PBEsol gives the (11-20) surface of PdAu (R-3m) (7.1 Å film) a density of states N(E) averaged over approximately EF ± 0.2 eV of 0.777 states/eV per atom. LDA predicts that Si substituting for As (next to 1 Ga and 3 In) in InGaPAs (P3m1) (1 in 8) (remark: doubtful: the moment doesn't fit the electron count, so bands are partly filled on this k-mesh) has a total spin moment per cell of 0.596 μ_B and a largest on-site spin moment of 0.192 μ_B. PET-OMAD-S (machine-learned potential) predicts that a neutral missing Nb atom (site 1 of 3) in hexagonal Nb6AlSiC4 (#187) (relative to the pure elements, supercell of 48 atoms) has a formation enthalpy of 3.82 eV. PBEsol gives a sheet of Bi2Te2S an E_vac − E_VBM of 5.52 eV. PBE predicts that wurtzite cadmium monosulfide (10-10) (3.6-Å-thick slab) has a conduction band minimum below the vacuum level of 3.66 eV. Measurements on CdS (P63mc) find an electron affinity of 4.5 eV (approximate value). PBE gives the (11-20) surface of MoRu (P-6m2) (4.2 Å film) a density of states N(E) averaged over approximately EF ± 0.2 eV of 1.384 states/eV per atom. PBEsol gives corundum-type diindium trioxide (0001) (9.7-Å-thick slab) an average nearest-neighbor distance of 2.075 Å, a film thickness (nucleus to nucleus) of 7.354 Å and a smallest interatomic separation of 1.985 Å. PET-OMat-S (machine-learned potential) predicts that a neutral Pd antisite on the Ge site in full-Heusler LiPd2Ge (relative to the pure elements, supercell of 32 atoms) has a formation enthalpy of 0.81 eV.